Simulation summary

According to transition-state theory on rev-vdW-DF2//r2SCAN+rVV10, the etch step (*Si)2(*SiH)Si(NH2) + HF(g) + H2O(g) → (*Si)(*SiH)SiF(NH2) + *SiH + H2O(g) (HF breaking the Si-Si back bond, with H2O as the proton's relay) on Si(100)-(2×1) fully covered by NH2–Si–Si–H dimers, all oriented the same way within the row (periodic slab with a lateral area of 1.18 nm²) (remark: r2SCAN+rVV10 missed its lab check on barriers) has a log10 of the rate constant in s⁻¹ for reaction from the adsorbed state at 25 °C of -17.3, a log10 of the rate constant in s⁻¹ for reaction from the adsorbed state at 250 °C of -4.3 and a log10 of the rate constant in s⁻¹ for reaction from the adsorbed state at 600 °C of 2.7.
At the r2SCAN+rVV10 level, the band of the rock of CH3 bonded to Mo and Si (the lower in wavenumber of 2 such; 3 modes per cell) at the reacting site before the step F* + SiMe3* → SiMe3F (earlier: SiMe3F dissociates at its bond to F) on clean Mo(110) (lateral cell size 1.1 nm²) (remark: such values missed their lab check in r2SCAN+rVV10) shows an intensity-weighted band centre (harmonic) of 743 cm⁻¹ and a harmonic wavenumber ν̃ of the deuterated analogue (D instead of H) of 564 cm⁻¹.